First-principles data

D022 TaNi3; BEEF-vdW; lowest optical phonon at the zone centre (negative if imaginary) 156.4 cm⁻¹
KLi2As (space group No. 59); PET-OMat-S (machine-learned potential); volume 23.7 Å³ per atom
MgGa2Ge (space group No. 123); HSE06 (remark: doubtful: the k-mesh, or the interpolation on it, may be too coarse); density of states within about 0.2 eV of the Fermi level 0.329 states/eV per atom; mean Fermi velocity 9.440 10⁵ m/s
InAlPSb (space group No. 160); WC; density of states within about 0.2 eV of the Fermi level 0.067 states/eV per atom
ZrVAu (space group P4/nmm), at 2.5 GPa; r²SCAN; density of states within about 0.2 eV of the Fermi level 0.981 states/eV per atom
PdAuNiSn2 (space group No. 156); rMS-RPBEl; formation energy -0.30 eV per atom
CS2 (space group No. 205); rVV10; volume 25.6 Å³ per atom
RbNaCdS2 (space group No. 119); evGW0@r2SCAN; calculated smallest direct gap 3.155 eV